At the r²SCAN level, Pd2Pt8Ge (C2/m) shows a Pd 4d PDOS at E_F (states/eV/Pd atom) of 0.97, a Pt 5d PDOS at E_F (states/eV/Pt atom) of 1.11, a Ge 4s PDOS at E_F (states/eV/Ge atom) of 0.098 and a Ge 4p PDOS at E_F (states/eV/Ge atom) of 0.14.

At the r²SCAN level, yttrium platinum antimonide (YPt₇Sb₂) (I4/mmm) shows an Y 4d PDOS at E_F (states/eV/Y atom) of 0.22, a Pt 5d PDOS at E_F (states/eV/Pt atom) of 0.20, a Sb 5s PDOS at E_F (states/eV/Sb atom) of 0.033 and a Sb 5p PDOS at E_F (states/eV/Sb atom) of 0.27.

At the r²SCAN level, the Mg-Ga-Sn compound MgGaSn₂ (P4/mmm) shows a Ga 4s PDOS at E_F (states/eV/Ga atom) of 0.13, a Ga 4p PDOS at E_F (states/eV/Ga atom) of 0.21, a Sn 5s PDOS at E_F (states/eV/Sn atom) of 0.075 and a Sn 5p PDOS at E_F (states/eV/Sn atom) of 0.44.

At the r²SCAN+rVV10 level, the Ba-Ni-Ir compound Ba₂NiIr (R3m) shows a Ba 5d PDOS at E_F (states/eV/Ba atom) of 0.27, a Ni 3d PDOS at E_F (states/eV/Ni atom) of 0.27 and an Ir 5d PDOS at E_F (states/eV/Ir atom) of 0.25.

According to r²SCAN, Y2V4Al3N3 (C2/c) has an Y 4d PDOS at E_F (states/eV/Y atom) of 0.27, a V 3d PDOS at E_F (states/eV/V atom) of 0.98, an Al 3p PDOS at E_F (states/eV/Al atom) of 0.12 and a N 2p PDOS at E_F (states/eV/N atom) of 0.095.

At the r²SCAN level, the Li-Au-Sn compound Li₆AuSn (R3̄m) shows an Au 5d PDOS at E_F (states/eV/Au atom) of 0.032, a Sn 5s PDOS at E_F (states/eV/Sn atom) of 0.028 and a Sn 5p PDOS at E_F (states/eV/Sn atom) of 0.66.

According to r²SCAN, Ge1 Ir1 La1 Si1 (Cmcm) has a La 5d PDOS at E_F (states/eV/La atom) of 0.56, a La 4f PDOS at E_F (states/eV/La atom) of 0.079, an Ir 5d PDOS at E_F (states/eV/Ir atom) of 0.41, a Ge 4s PDOS at E_F (states/eV/Ge atom) of 0.046, a Ge 4p PDOS at E_F (states/eV/Ge atom) of 0.28 and a Si 3p PDOS at E_F (states/eV/Si atom) of 0.28.

According to r²SCAN, the La-Rh-Ir compound La₃Rh₂Ir₇ (R3̄m) has a La 5d PDOS at E_F (states/eV/La atom) of 0.30, a La 4f PDOS at E_F (states/eV/La atom) of 0.064, a Rh 4d PDOS at E_F (states/eV/Rh atom) of 1.00 and an Ir 5d PDOS at E_F (states/eV/Ir atom) of 0.92.